{"formula": "C4 W4 Y1 (101)", "sg": "#87", "xc": "DFT-r2SCAN", "E_surf [J m-2]": 2.3}
{"formula": "Ag1 Bi3 O6 (111)", "sg": "#14", "xc": "DFT-r2SCAN", "E_surf [J m-2]": 0.6}
{"formula": "Cs2 Ge1 Te3 (31-2)", "sg": "#12", "xc": "r2SCAN+rVV10", "E_surf [J m-2]": 0.2}
{"formula": "Cu1 Mo1 Ti2 (103)", "sg": "#123", "xc": "DFT-r2SCAN", "E_surf [J m-2]": 2.2}
{"formula": "Zr3B4N", "sg": "R-3m", "case": "(01-18) surface", "xc": "DFT-PBEsol", "E_surf [J m-2]": 2.5}
{"formula": "MoB2O6", "sg": "C2", "case": "(11-1) surface", "xc": "DFT-r2SCAN", "E_surf [J m-2]": 0.3}
{"formula": "Cu1 K1 O2 (20-1)", "sg": "#12", "xc": "r2SCAN+U", "E_surf [J m-2]": 0.3}
{"formula": "As1 In1 K1 Sb1 Zn1 (010)", "sg": "#62", "xc": "r2SCAN+rVV10", "E_surf [J m-2]": 0.5}
{"formula": "Mo2 Pt1 (001)", "sg": "#63", "xc": "DFT-r2SCAN", "E_surf [J m-2]": 2.4}
{"formula": "O6 Sn1 Ta2 (0001)", "sg": "#162", "xc": "DFT-r2SCAN", "E_surf [J m-2]": 0.1}
{"formula": "La2 Pb3 S12 Sn3 (001)", "sg": "#26", "xc": "r2SCAN+rVV10", "E_surf [J m-2]": 0.6}
{"formula": "O4 Pb1 Sc2 (100)", "sg": "#62", "xc": "DFT-r2SCAN", "E_surf [J m-2]": 0.6}